DFT results

1. TiSi2 [Fddd], randomly distributed Co_Ti substitutional defects, defect-to-lattice-site ratio 2.9:100, corresponding to 9% of the titanium positions: r²SCAN on PBEsol geometries electronic density of states at the Fermi energy, N(EF) 0.35 states/(eV atom)